Calculations on trigonal BiSc₂AlTe₅ [P3m1] with r²SCAN+rVV10 yield a volumetric mass density of 5.73 g/cm^3, a signed distance to the hull of all other phases (positive above) of 75 meV per atom, an atomisation energy per atom of 3.93 eV/atom and a N(E_F) of 0.02 per eV per atom.
With r2SCAN, we obtain for hexagonal Zr₃Co₃Ge₂P [P6̄2m] a modulus of rigidity of 91 GPa and a Young's modulus of 228 GPa.
With r2SCAN, we obtain for orthorhombic Ni₆Pd₈In [Fmmm] a volumetric mass density of 10.78 g/cm^3, a signed distance to the hull of all other phases (positive above) of 38 meV per atom, an atomisation energy per atom of 4.32 eV/atom and a N(E_F) of 0.65 per eV per atom.
Calculations on orthorhombic CoNi₈Si₂ [Immm] (double counting: fixed, bands: pbesol, kelvin: 600) with PBEsol+DMFT at 600 K with a fixed double counting, paramagnetic yield an energy gap from paramagnetic DMFT of 0.0 eV, a maximum persistent local moment μ_loc (one Cartesian component, paramagnetic DMFT) of 1.41 μB and a largest DMFT instantaneous local moment m_inst along the spin quantisation axis of 1.79 μB.
Calculations on rhombohedral Bi₂Sb₂Se₃ [R3̄m] with r²SCAN+D4 yield a modulus of rigidity of 16 GPa and a Young's modulus of 40 GPa.
Calculations on the tetragonal Mn₂CuGa (112) surface [I4/mmm] with r2SCAN yield a surface energy per unit area of 1.35 J/m^2.
With HSE06, we obtain for CaZr3P4 [R-3m] a theoretical electronic band gap of 0.00 eV.
Calculations on tetragonal niobium oxide phosphate with r2SCAN yield a r2SCAN-calculated ε_inf of 3.82.